[DFT (PBE)] orthorhombic MoNb [Cmmm], (010) facet, d_slab = 6.9 Å: average nearest-neighbor distance = 2.745 Å, geometric slab thickness excluding atomic radii = 4.647 Å, minimum distance between any two atoms = 2.711 Å
[DFT (PBE)] trigonal CdMgO3Zn [P3m1], (11-20) facet, d_slab = 7.9 Å: average nearest-neighbor distance = 1.970 Å, geometric slab thickness excluding atomic radii = 6.955 Å, minimum distance between any two atoms = 1.832 Å
[DFT-LDA] delafossite CoO2Pd, (11-20) facet, d_slab = 7.0 Å: average nearest-neighbor distance = 1.863 Å, geometric slab thickness excluding atomic radii = 5.520 Å, minimum distance between any two atoms = 1.808 Å
[DFT (PBE)] Th2S3-type titanium sesquioxide, (001) facet, d_slab = 16.4 Å: average nearest-neighbor distance = 2.016 Å, geometric slab thickness excluding atomic radii = 15.54 Å, minimum distance between any two atoms = 1.849 Å
[DFT-LDA] Li2HfO3 [C2/m], (100) surface, 9.3 Å film: average nearest-neighbor distance = 1.985 Å, geometric slab thickness excluding atomic radii = 7.363 Å, minimum distance between any two atoms = 1.872 Å
[DFT (PBEsol)] Au3Pd, (111)-oriented film, thickness ≈ 9 Å, Cu substituted for the outermost Au: average nearest-neighbor distance = 2.623 Å, geometric thickness (center to center of the outermost atoms) = 6.748 Å, d_NN between a substituted site and the rest of the film = 2.585 Å
[DFT (PBE)] orthorhombic Si4TaTi [F222], (110) facet, d_slab = 6.3 Å: average nearest-neighbor distance = 2.452 Å, geometric slab thickness excluding atomic radii = 5.630 Å, minimum distance between any two atoms = 2.381 Å
[DFT (PBE)] hexagonal CGe3 [P-6m2], (11-20) facet, d_slab = 9.1 Å: average nearest-neighbor distance = 2.118 Å, geometric slab thickness excluding atomic radii = 8.863 Å, minimum distance between any two atoms = 1.355 Å
[DFT (PBE)] tetragonal MgS2Sn [P4/mmm], (110) facet, d_slab = 8.4 Å: average nearest-neighbor distance = 2.648 Å, geometric slab thickness excluding atomic radii = 5.708 Å, minimum distance between any two atoms = 2.481 Å
[DFT (r2SCAN)] wurtzite gallium antimonide [P63mc], (10-10) facet, d_slab = 15.2 Å: average nearest-neighbor distance = 2.632 Å, geometric slab thickness excluding atomic radii = 13.06 Å, minimum distance between any two atoms = 2.571 Å
[DFT (PBEsol)] CdSe, (110) film, about 9 Å thick, with Te for the outermost Se: average nearest-neighbor distance = 2.634 Å, geometric thickness (center to center of the outermost atoms) = 7.415 Å, d_NN between a substituted site and the rest of the film = 2.735 Å
[DFT (PBEsol)] SrSnP [P4/nmm], (100) surface, 8.6 Å film: average nearest-neighbor distance = 2.623 Å, geometric slab thickness excluding atomic radii = 6.435 Å, minimum distance between any two atoms = 2.396 Å
[DFT (PBE)] trigonal C2Cs2Pd [P-3m1], (11-20) facet, d_slab = 5.7 Å: average nearest-neighbor distance = 2.160 Å, geometric slab thickness excluding atomic radii = 3.691 Å, minimum distance between any two atoms = 1.273 Å
[DFT (r2SCAN)] trigonal Al2As3Ga [P3m1], (11-20) facet, d_slab = 10.1 Å: average nearest-neighbor distance = 2.437 Å, geometric slab thickness excluding atomic radii = 8.478 Å, minimum distance between any two atoms = 2.415 Å
[DFT (PBEsol)] CsAg3S2 [C2/m], (100) surface, 7.3 Å film: average nearest-neighbor distance = 2.583 Å, geometric slab thickness excluding atomic radii = 6.725 Å, minimum distance between any two atoms = 2.356 Å
[DFT (PBEsol)] Ge2MoSi2Ta, (100)-oriented film, ≈8-Å-thick layer with the outermost Ge substituted by Ti, indices in the ordered crystal's lattice basis: average nearest-neighbor distance = 2.612 Å, geometric thickness (center to center of the outermost atoms) = 6.812 Å, d_NN between a substituted site and the rest of the film = 2.587 Å
[DFT (PBEsol)] Bi3GeSbSe8Sn, 2D sheet: average nearest-neighbor distance = 2.790 Å, geometric thickness (center to center of the outermost atoms) = 10.55 Å, cell length a = 4.059 Å, cell length b = 7.029 Å, average distance from Bi to its 6 nearest neighbors = 2.943 Å, average distance from Sb to its 6 nearest neighbors = 2.896 Å
[DFT (PBEsol)] tetragonal hafnia (HfO2) [P42/nmc], (100) facet, d_slab = 3.6 Å: average nearest-neighbor distance = 1.988 Å, geometric slab thickness excluding atomic radii = 1.897 Å, minimum distance between any two atoms = 1.988 Å
[DFT (PBEsol)] VNiSi [F-43m], (110) surface, 7.7 Å film: average nearest-neighbor distance = 2.300 Å, geometric slab thickness excluding atomic radii = 5.909 Å, minimum distance between any two atoms = 2.255 Å
[PBE+D3(BJ)] PdTa2S2Se4 [Cm], sheet, 2 layers: average nearest-neighbor distance = 2.476 Å, geometric thickness (center to center of the outermost atoms) = 9.708 Å, average layer-to-layer distance = 5.977 Å
[DFT (PBE)] monoclinic Ge3SSeTe [Cm], (010) facet, d_slab = 8.0 Å: average nearest-neighbor distance = 2.553 Å, geometric slab thickness excluding atomic radii = 6.662 Å, minimum distance between any two atoms = 2.343 Å
[DFT (PBE)] TiTaN [Cmmm], (100) surface, 3.5 Å film: average nearest-neighbor distance = 2.083 Å, geometric slab thickness excluding atomic radii = 2.660 Å, minimum distance between any two atoms = 2.032 Å
[DFT (PBE)] trigonal BaCCd2Te [P3m1], (11-20) facet, d_slab = 6.6 Å: average nearest-neighbor distance = 2.466 Å, geometric slab thickness excluding atomic radii = 5.654 Å, minimum distance between any two atoms = 2.158 Å
[DFT (PBE)] D03 Fe3Co [Fm-3m], (110) surface, 8.0 Å film: average nearest-neighbor distance = 2.433 Å, geometric slab thickness excluding atomic radii = 6.122 Å, minimum distance between any two atoms = 2.393 Å